Ni$_3$Ta (102) in Pmmn, nonmagnetic calculation | r2SCAN meta-GGA | surface energy 2.7 J/m²